Calculated properties

At the DFT (r2SCAN) level, a complex of the H interstitial and Cl at the O position in alpha-Al2O3 in R-3c (q = +2) (remark: such values missed their lab check, which had only other elements) shows an initial-state Al 2p binding-energy shift from the perfect crystal (one atom 1.6 Å from the defect's centre) of 1.20 eV, an initial-state Al 2p binding-energy shift from the perfect crystal (one atom 2.6 Å from the defect's centre) of 0.97 eV, an initial-state Al 2p binding-energy shift from the perfect crystal (one atom 2.7 Å from the defect's centre) of 0.68 eV, an initial-state Al 2p binding-energy shift from the perfect crystal (one atom 3.0 Å from the defect's centre) of 0.74 eV, an initial-state Al 2p binding-energy shift from the perfect crystal (one atom 3.5 Å from the defect's centre) of 0.63 eV and an initial-state Al 2p binding-energy shift from the perfect crystal (one atom 3.6 Å from the defect's centre) of 0.51 eV. According to DFT (r2SCAN), a complex of O at the N position and O at the N position in AlN (q = 0) (remark: such values missed their lab check, which had only other elements) has an initial-state Al 2p binding-energy shift from the perfect crystal (one atom 1.9 Å from the defect's centre) of -0.08 eV, an initial-state Al 2p binding-energy shift from the perfect crystal (one atom 2.0 Å from the defect's centre) of 0.43 eV, an initial-state Al 2p binding-energy shift from the perfect crystal (one atom 2.1 Å from the defect's centre) of 0.43 eV, an initial-state Al 2p binding-energy shift from the perfect crystal (one atom 2.6 Å from the defect's centre) of 0.35 eV, an initial-state Al 2p binding-energy shift from the perfect crystal (one atom 2.7 Å from the defect's centre) of 0.25 eV and an initial-state Al 2p binding-energy shift from the perfect crystal (one atom 3.0 Å from the defect's centre, the lower in value of 2 sorts there) of 0.03 eV.